Calculated properties

When thermal ALD of TiSi2 on Si-terminated C49-TiSi2(021) (axes a < c < b) from Ti(CH3)2Cp2, then SiHCl3, then H2 (doses: 10 Pa for 2 s then 100 Pa for 10 s then 100 Pa for 10 s, with 5 s purges) is calculated with a mean-field microkinetic model on optB88-vdW//rev-vdW-DF2 (worse than guessing on published processes) (remark: this model missed its lab check; the model has no sink for the precursor's carbon, so any that stays limits growth; some by-products' volatility is assumed; etching, with solid SiC favoured; that may be false, as this functional puts deposition too far uphill; etching may be this functional's error), the net GPC (Si, 400 °C) is -0.59 atoms/nm² and the net GPC (Ti, 400 °C) is -0.30 atoms/nm².